We ran PW6B95-D3(BJ)//ωB97X-D3(BJ) on the product complex of the gas-phase ligand exchange Rh(C2H4)2(acac) + SiH2Cl2 → Rh(C2H4)2Cl + SiH2ClOC(CH3)(CHC(CH3)(O)) (singlet; acac: acetylacetonate) (remark: not checked against measurements) and found that its 298 K enthalpy referenced to the isolated reactants is -42.5 kJ mol⁻¹. When the polar Pca2₁ phase of Hf₀.₅Zr₀.₅O₂ with 6.25 cat.% Lu and compensating vacancies on 1.56% of O sites (film orientation (111), biaxial strain -2%, one Hf₁₅Zr₁₅Lu₂O₆₃ SQS, switching path: uniform, via tetragonal) is calculated with r²SCAN+rVV10, the mean anion displacement relative to the cations is 0.561 Å and the path-averaged Z* per anion is -1.97 e.